DFT results

At the HSE06 on r²SCAN geometries level, an O atom (bonded to 1 In, 1 Ga and 1 Zn; 2.82 Å from the defect) at an O vacancy (charge 0; the missing O was bonded to 2 In and 1 Zn; nearest metals In at 1.6 Å, In at 1.9 Å, Zn at 3.4 Å, Zn at 3.4 Å and Zn at 3.5 Å) in low-density amorphous InGaZnO4 (5.53 g/cm³) (remark: such values missed their lab check; a learned potential made the glass) shows a ¹⁷O quadrupole coupling C_Q (eQV_zz/h) of 5.45 MHz.